Simulation summary

CoNi2Si6 (10-10) [P-3m1], d_slab = 6.6 Å; PBE; work function: 4.79 eV
D022 VPd3 (100), d_slab = 3.8 Å; WC; DOS within ~0.2 eV of E_F: 1.191 states/eV per atom; spin polarization around the Fermi energy: 38.92 %; largest atomic spin magnetic moment: 1.650 μ_B